Compound, System, Method, Remark, Result
the reaction CH2NC(CH3)NC* + O* → CHNC(CH3)NC* + OH* on Ru(0001), -, harmonic transition-state theory on rev-vdW-DF2, this method missed its lab check on barriers, "log10 k_fwd (s⁻¹ per site, unit coverages) at 200 °C 0.5; log10 k_fwd (s⁻¹ per site, unit coverages) at 300 °C 2.7; log10 k_fwd (s⁻¹ per site, unit coverages) at 400 °C 4.2; log10 of the reverse rate coefficient in s⁻¹ per surface site at 300 °C, for unit coverages of the reacting species 5.2"
MoF* → Mo* + F* on C-precovered Mo(110) (8.9 C/nm²), periodic surface cell of 1.12 square nanometres, harmonic transition-state theory on optB88-vdW//rev-vdW-DF2, "the same calculation in rev-vdW-DF2 missed its lab check on clean surfaces' barriers; the surface itself rearranges; the layer rearranges into a higher form than its reference, and a lower one may exist; the layer has a lower arrangement that the search missed; the barrier may be too high, as the path starts above the reactants' lowest state; may include a further rebuilding of the surface; the barrier may be too low, as DFT didn't follow the whole path", log10 of the forward rate constant in s⁻¹ at 200 °C 2.9; log10 of the forward rate constant in s⁻¹ at 300 °C 4.6; log10 of the forward rate constant in s⁻¹ at 400 °C 5.7